Calculated properties

| Crystal | Symmetry | Theory | Result | measured |
|---|---|---|---|---|
| Sr5Pb3ZnO12 | P-62m | DFT-r2SCAN | energy above hull 6 meV/atom; cohesive energy 4.65 eV/atom; density 6.86 g/cm³; formation energy with spin-orbit coupling -2.091 eV/atom | - |
| MgMn2O4 | Cm, No. 8 | r2SCAN+U | magnetic moment 0.00 μB per atom | MgMn2O4 (phase not stated): saturation moment per atom 0.029 μB (4.2 K, approximate) |
| Sc3PtSn3 | C2/m, No. 12 | DFT-r2SCAN | interband ε2 (3 eV) 14; interband ε2 (5 eV) 10 | - |
| Ca2MnAs2 | Cmc21, No. 36 | DFT-r2SCAN | electron density of states mass 0.67 m_e; effective density of conduction states at 300 K 1.4e+19 per cm³; distance to the next conduction band of its spin 0.27 eV; hole mass 1.7 m_e; hole density of states mass 2.7 m_e; effective density of valence states at 300 K 1.1e+20 per cm³ | - |